Calculated properties

- Cu2PtSr in Pmmn, orthorhombic: DFT-r2SCAN colour CIELAB (L*) 77, colour CIELAB (a*) 2, colour CIELAB (b*) 2, colour CIELAB (C*) 3
- Ge2In2La5 in Cmce, orthorhombic: DFT-r2SCAN nearest neighbours (Ge–Ge) 2.79 Å, nearest neighbours (La–Ge) 3.14 Å, nearest neighbours (La–In) 3.30 Å
- BaPuO4(OH)·H2O in P-1, triclinic: r2SCAN+U mean Bader basin volume (Ba) 24.2 Å³, mean Bader basin volume (Pu) 13.6 Å³, mean Bader basin volume (O) 16.2 Å³, mean Bader basin volume (H) 2.1 Å³
- NiPd5 in Cmmm, orthorhombic: r2SCAN+SOC magnetic anisotropy constant 0.095 MJ/m³, magnetic anisotropy energy 0.051 meV per magnetic atom, magnetic anisotropy field 0.60 T, magnetic hardness parameter 0.87, bound on the energy product 31 kJ/m³, spin magnetisation 0.40 T
- PdSn3 in Cmcm: DFT-r2SCAN permittivity at 633 nm (ε1) -20, permittivity at 633 nm (ε2) 26
- D024 Pd3Ti: DFT-r2SCAN plasma frequency 2.39 eV, rms Fermi velocity 3.09 ×10⁵ m/s, resistivity times mean free path 37.1 ×10⁻¹⁶ Ω m², lowest plasma frequency 2.27 eV, highest plasma frequency 2.59 eV, resistivity times mean free path along best axis 27.3 ×10⁻¹⁶ Ω m²
- Au4LaSc in P4/mmm, tetragonal: DFT-r2SCAN reflectance (450 nm) 49 %, reflectance (550 nm) 44 %, reflectance (633 nm) 48 %, reflectance (650 nm) 51 %
- IrRh3Zn2 in P4/mmm, tetragonal: DFT-r2SCAN mean Bader charge (Rh) -0.26 e, mean Bader charge (Ir) -0.05 e, mean Bader charge (Zn) 0.42 e
- Mn2NbPd9 in P4/mmm, tetragonal: DFT-r2SCAN log moment slope with log volume 0.25, hydrostatic bulk modulus 174 GPa
- GaPdY2 in Amm2, orthorhombic: DFT-r2SCAN absorption of a small sphere in water (400 to 700 nm) 26 μm²/μm³, absorption of a small sphere in water (700 to 1350 nm) 6.3 μm²/μm³
- Pd14AgSe in Amm2: DFT-r2SCAN net magnetic moment 0.21 μB/atom
- Co4NiS8V in R3m, rhombohedral: DFT-r2SCAN gap slope with pressure -18.4 meV/GPa, computed gap slope with log volume 2.27 eV, computed least direct gap slope with log volume 1.29 eV, log moment slope with log volume 0.90, hydrostatic bulk modulus 123 GPa
- Ba4Cu3Ga in Pmm2, orthorhombic: DFT-r2SCAN computed band gap 0.00 eV
- MgCoB in P4/nmm: DFT-r2SCAN width of hyperbolic range 0.00 eV, mean interband ε2 from 800 to 2500 nm 29
- Y3FePt12 in P4/mmm: DFT-r2SCAN states at the Fermi level 0.65 per eV per atom
- Ge4Ni3Sr2Zn in P-4m2, tetragonal: DFT-r2SCAN formation energy -0.46 eV/atom
- Pd2Pt3Zn2 in C2/m, monoclinic: DFT-r2SCAN interband ε2 (0.5 eV) 91, interband ε2 (0.75 eV) 78, interband ε2 (1 eV) 61, interband ε2 (1.25 eV) 43, interband ε2 (1.5 eV) 32, interband ε2 (2 eV) 19
- BiLi2SbSe4 in P2/m, monoclinic: DFT-HSE06 computed band gap 1.27 eV
- ZrRuAl2 in P4/mmm: DFT-r2SCAN volume 16.2 Å³/atom
- YMnGa in Pnma: DFT-r2SCAN formation energy -0.51 eV/atom
- GdCd4O(BO3)3 in Cm: DFT-r2SCAN gap slope with pressure 31.7 meV/GPa, computed gap slope with log volume -3.95 eV, computed least direct gap slope with log volume -4.66 eV, log moment slope with log volume 0.02, hydrostatic bulk modulus 125 GPa
- Co2AuSn4 in R-3m: DFT-r2SCAN volume 19.3 Å³/atom
- Mn2InCr3Se8 in R-3m: DFT-r2SCAN nearest neighbours (Mn–Se) 2.51 Å, nearest neighbours (Cr–Se) 2.56 Å, nearest neighbours (In–Se) 2.71 Å
- CaRh6Y5 in Immm, orthorhombic: DFT-r2SCAN resistivity times mean free path along worst axis 16.4 ×10⁻¹⁶ Ω m²